Computed values

## LiLa2FeO6 (R-3), Ir substituting for Fe, 1 in 4
HSE06 results
remark: not the ground state
calculated E_LUMO − E_HOMO: 1.372 eV
total spin magnetic moment of the cell: 11 μB
largest single-site spin moment (m_max): 2.721 μB

## MgCd2ZnSe4 (P-42m), neutral Mg vacancy, 32-atom cell
DSH results
calculated E_LUMO − E_HOMO: 0.000 eV

## NpO₅Se, N on the O site (site 3 of 3) in a sheet, 5% N
HSEsol results
calculated E_LUMO − E_HOMO: 2.393 eV
total spin magnetic moment of the cell: 3 μB
largest single-site spin moment (m_max): 1.114 μB

## rhombohedral Hg₂S₆TeZn₅ (R3m), neutral vacant Zn site (site 5 of 5), 42-atom cell
r2SCAN+D3(BJ) results
calculated E_LUMO − E_HOMO: 0.000 eV

## tetragonal BCuHg₂Se₄ (I-4), Cd on the Cu site, 1 in 5
r2SCAN results
calculated E_LUMO − E_HOMO: 0.000 eV

## trigonal BGaP₂ (P3m1), neutral vacant Ga site (site 2 of 2), 32-atom cell
PBE0 results
remark: doubtful: the step to a band edge, which was taken from another method's bands, may not hold here
calculated E_LUMO − E_HOMO: 0.000 eV

## Pb7Se4Te3 (Immm), neutral Te vacancy (site 1 of 2), 28-atom cell
r2SCAN results
calculated E_LUMO − E_HOMO: 0.162 eV

## rock-salt SnTe, W on the Sn site, 1 in 16
r2SCAN+rVV10 results
calculated E_LUMO − E_HOMO: 0.000 eV